Calculations on a (101) slab of Ge₂Y₃ in P4/mbm (5.5 Å thick) with PBEsol yield a WF of 3.26 eV.
With PBEsol, we obtain for F substituting for Cl in a sheet of OsO2Cl2 (1 in 8) (remark: doubtful) a WF of 6.95 eV.
Calculations on the (001) surface of Fe2CoPt3 in P2/m (13.0 Å film) with r2SCAN+rVV10 yield a WF of 5.06 eV.
Calculations on a (101̄0) slab of Au₄Mg₃Y₂ in P3̄m1 (4.1 Å thick) with PBEsol yield a WF of 3.13 eV.
With PBEsol, we obtain for the (110) surface of Fe5Pt2Pd2Ni in P4mm (5.6 Å film) a WF of 4.90 eV.
With MS-PBEl, we obtain for a (100) slab of Ir₂La₅Zn₅ in C2/m (17.2 Å thick) a WF of 2.46 eV.
Calculations on a (100) slab of DyNi₂P₂ in I4/mmm (3.8 Å thick) with PBEsol yield a WF of 3.89 eV.
With GAM, we obtain for the (10-10) surface of CoAg2Cu3 in P-3m1 (9.2 Å film) a WF of 4.17 eV.
With HSE06, we obtain for a (110)-oriented slab of RuSc₂Sn (about 9 Å thick, orientation given in the ordered crystal's axes, with iron in place of the outermost ruthenium) (remark: doubtful: the result may owe much to the strain of another method's geometry) a WF of 3.91 eV.
With mBEEF, we obtain for a neutral Ta vacancy defect (Vac_Ta) (14-fold site) in a sheet of SeTa₂ (54-atom host supercell) (remark: doubtful) a WF of 4.03 eV.
With PBEsol, we obtain for an As dopant on a Se site (As_Se) in a sheet of S₄Se₂Sn₃ (As doping level: 25%) (remark: doubtful) a WF of 6.07 eV.
With PBEsol, we obtain for a (100)-oriented slab of GeS₃Sc₄ (approx. thickness 8 Å, Ce instead of the outermost Sc) a WF of 3.19 eV.